Computed values

| formula | case | theory | remark | Δ<sub>r</sub>H(298 K) [eV] |
|---|---|---|---|---|
| reaction Ru(EtCp)2(g) + 28 N2O(g) → Ru(s) + 14 CO2(g) + 9 H2(g) + 28 N2(g) | - | CCSD(T) with measured sublimation enthalpies | - | -82.85 |
| reaction IrCl(CO)3(g) + Al(CH3)2Cl(g) + 1/2 H2(g) → Ir(s) + Al(CH3)Cl2(g) + 3 CO(g) + CH4(g) | - | ωB97M-V with measured sublimation enthalpies | this method missed its lab check | -0.56 |
| the reaction MoF6(g) + 3 CH3CH2OH(g) → Mo(s) + 3 CH3CHO(g) + 6 HF(g) | - | ωB97M-V with measured sublimation enthalpies | this method missed its lab check | 1.65 |
| reaction Rh(C2H4)2(acac)(g) → Rh(s) + CH2CO(g) + 2 C2H4(g) + C2H2(g) + CO(g) + 3/2 H2(g) | acac: acetylacetonate | CCSD(T) with measured sublimation enthalpies | - | 4.43 |
| reaction Ni(tmeda)Cl2(g) + 6 SiH3Cl(g) → NiSi2(s) + tmeda(g) + 4 SiCl2(g) + 9 H2(g) | tmeda: tetramethylethylenediamine | ωB97M-V with measured sublimation enthalpies and rev-vdW-DF2's formation energy of the solid | this method missed its lab check | 3.80 |
| the reaction TiBr4(g) + 7/3 Al(CH3)3(g) + 7/2 H2(g) → TiAl(s) + 4/3 AlBr3(g) + 7 CH4(g) | - | ωB97M-V with measured sublimation enthalpies and rev-vdW-DF2's formation energy of the solid | this method missed its lab check | -5.23 |